Task: estimate the r²SCAN result for Pd12ZrY3 (No. 123).
Answer: yttrium 4d occupation number per atom 2.0, barycentre of the filled part of the Y 4d band referenced to the Fermi energy -2.80 eV, zirconium 4d occupation number per atom 2.7, barycentre of the filled part of the Zr 4d band referenced to the Fermi energy -3.10 eV, palladium 4d occupation number per atom 9.3 and barycentre of the filled part of the Pd 4d band referenced to the Fermi energy -2.73 eV

Q: What does r²SCAN give for PdSr3 (No. 62)?
A: The palladium 4d occupation number per atom is 9.7 and the barycentre of the filled part of the Pd 4d band referenced to the Fermi energy is -2.73 eV.

Task: estimate the r2SCAN+U result for Fe2SnP3O12 (No. 167).
Answer: iron 3d occupation number per atom 5.6, DOS-weighted average of E − E_VBM over occupied Fe 3d states -7.35 eV, tin 5s occupation number per atom 1.3, DOS-weighted average of E − E_VBM over occupied Sn 5s states -5.33 eV, tin 5p occupation number per atom 0.9 and DOS-weighted average of E − E_VBM over occupied Sn 5p states -6.47 eV

Task: estimate the r²SCAN result for Ca3AuGa2 (Cmmm).
Answer: gold 5d occupation number per atom 9.8, barycentre of the filled part of the Au 5d band referenced to the Fermi energy -4.62 eV, gallium 4s occupation number per atom 1.6, barycentre of the filled part of the Ga 4s band referenced to the Fermi energy -5.80 eV, gallium 4p occupation number per atom 2.8 and barycentre of the filled part of the Ga 4p band referenced to the Fermi energy -1.51 eV

Task: estimate the r²SCAN result for RhPdGa2 (C2/m).
Answer: rhodium 4d occupation number per atom 8.4, barycentre of the filled part of the Rh 4d band referenced to the Fermi energy -3.08 eV, palladium 4d occupation number per atom 9.3, barycentre of the filled part of the Pd 4d band referenced to the Fermi energy -3.86 eV, gallium 4s occupation number per atom 1.0 and barycentre of the filled part of the Ga 4s band referenced to the Fermi energy -7.79 eV

Task: estimate the r²SCAN result for CsSbAs2O8 (No. 147).
Answer: cesium 5p occupation number per atom 6.0, DOS-weighted average of E − E_VBM over occupied Cs 5p states -5.08 eV, antimony 5s occupation number per atom 0.7, DOS-weighted average of E − E_VBM over occupied Sb 5s states -9.11 eV, antimony 5p occupation number per atom 1.1 and DOS-weighted average of E − E_VBM over occupied Sb 5p states -5.79 eV

Q: What does r²SCAN give for Ga4Au3MgY2 (No. 115)?
A: The gallium 4p occupation number per atom is 2.6 and the barycentre of the filled part of the Ga 4p band referenced to the Fermi energy is -3.02 eV.

Task: estimate the r²SCAN result for Rh5MgY2Ge2 (No. 127).
Answer: yttrium 4d occupation number per atom 2.0, barycentre of the filled part of the Y 4d band referenced to the Fermi energy -2.88 eV, rhodium 4d occupation number per atom 8.5, barycentre of the filled part of the Rh 4d band referenced to the Fermi energy -2.59 eV, germanium 4s occupation number per atom 1.3 and barycentre of the filled part of the Ge 4s band referenced to the Fermi energy -10.01 eV

Q: What does r2SCAN+rVV10 give for InAu2GeTe4 (No. 82)?
A: The gold 5d occupation number per atom is 9.7, the barycentre of the filled part of the Au 5d band referenced to the Fermi energy is -4.43 eV, the indium 5s occupation number per atom is 1.2, the barycentre of the filled part of the In 5s band referenced to the Fermi energy is -6.75 eV, the indium 5p occupation number per atom is 1.7 and the germanium 4s occupation number per atom is 1.7.

Task: estimate the r²SCAN result for SnRh6La2B (No. 166).
Answer: tin 5s occupation number per atom 1.3, barycentre of the filled part of the Sn 5s band referenced to the Fermi energy -8.06 eV, tin 5p occupation number per atom 2.7, barycentre of the filled part of the Sn 5p band referenced to the Fermi energy -3.01 eV, boron 2p occupation number per atom 2.3 and barycentre of the filled part of the B 2p band referenced to the Fermi energy -4.56 eV

Q: What does r²SCAN give for InIr2B2 (No. 70)?
A: The boron 2p occupation number per atom is 2.3 and the barycentre of the filled part of the B 2p band referenced to the Fermi energy is -5.04 eV.

Task: estimate the r²SCAN result for Ag5Pd2Ba4 (No. 10).
Answer: barium 5p occupation number per atom 6.0, barycentre of the filled part of the Ba 5p band referenced to the Fermi energy -13.94 eV, palladium 4d occupation number per atom 9.7, barycentre of the filled part of the Pd 4d band referenced to the Fermi energy -2.44 eV, silver 4d occupation number per atom 9.9 and barycentre of the filled part of the Ag 4d band referenced to the Fermi energy -4.74 eV